## CaPbTi<sub>2</sub>O<sub>6</sub> in Pmm2, no. 25
revTPSS results
remark: doubtful
average electron effective mass: 0.85 m₀

## B2NP in P-6m2, at 4.5 GPa
vdW-DF results
average electron effective mass: 0.15 m₀

## ScIn<sub>3</sub>O<sub>6</sub> in R3, no. 146
PW91 results
average electron effective mass: 0.26 m₀

## Li2N2S3O3 in C2, +2% uniaxial strain along [100]
DFT-LDA results
remark: doubtful
average electron effective mass: 1.20 m₀

## NaZnHCl2 in Pmmm, at 15 GPa
DFT-LDA results
average electron effective mass: 0.65 m₀

## SnSi<sub>2</sub>C<sub>3</sub> in I-4m2, no. 119
GGA-PBEsol results
average electron effective mass: 0.29 m₀

## HfSn<sub>3</sub>O<sub>8</sub> in R-3m, no. 166
GGA-PBE results
average electron effective mass: 0.22 m₀

## YScAl<sub>2</sub>N<sub>4</sub> in Pmm2, no. 25
GGA-PBEsol results
average electron effective mass: 0.34 m₀

## ordered Mg<sub>0.125</sub>Zn<sub>0.875</sub>O in Pm, no. 6
GGA-PBE results
average electron effective mass: 0.17 m₀

## Ga2PBr in P-6m2
GGA-PBE results
average electron effective mass: 0.77 m₀

## Ga<sub>3</sub>Sc<sub>2</sub>AlPN<sub>5</sub> in P3, no. 143, +1.5% biaxial strain in the (11-20) plane
GGA-PBEsol results
average electron effective mass: 0.72 m₀

## SiGe in P3m1, at 2 GPa
GLLB-SC results
average electron effective mass: 0.29 m₀

## TlCaBr<sub>3</sub> in Pm-3m, no. 221
GGA-PBEsol results
average electron effective mass: 0.44 m₀

## HfSnO<sub>4</sub> in Cmmm, no. 65, +0.8% biaxial strain in the (100) plane
GGA-PBE results
average electron effective mass: 0.32 m₀

## ordered GeS<sub>0.25</sub>Te<sub>0.75</sub> in Pm, no. 6
r2SCAN meta-GGA results
remark: doubtful
average electron effective mass: 0.22 m₀

## InGaScAlO<sub>6</sub> in Cm, no. 8
mBJ results
average electron effective mass: 0.45 m₀